Task: estimate the PET-MAD-S 1.6 (machine-learned potential) result for ordered Sn2Te2Se0.5S0.5 in P2/m (remark: doubtful: it includes the strain energy of another functional's geometry).
Answer: mixing energy relative to Sn2Te2Se and Sn2Te2S in the R-3m structure 1.852 meV/atom